DFT results

Compound; Case; Functional; Mean distance from N to 3 Ga neighbours (for the defect's N, 64-site cell, one k-point) [Å]; Net spin moment [μB]
ZB gallium arsenide; nitrogen–vacancy complex (N_As–v_Ga), trigonal C_3v center, charge q = -3; r2SCAN; 1.927; 0